* amorphous SiO2 film surface with an areal OH density of 4.1/nm², tricarbonyl(trimethylenemethane)ruthenium adsorbed on a full inhibitor layer of CF3COOH (bound by CF3COOH + OH* → C2O2F3* + H2O; 3.4 per nm²), less one molecule per cell,, surface cell area 1.45 nm², p = 10 Pa: transition-state theory on optB88-vdW//r²SCAN+rVV10 (remark: not checked against measurements; one patch of a glass that a learned potential made; the slab has a lower form; with estimated vibrations) log10(θ) at adsorption-desorption equilibrium for the intact molecule, 250 °C, reactions ignored -6.7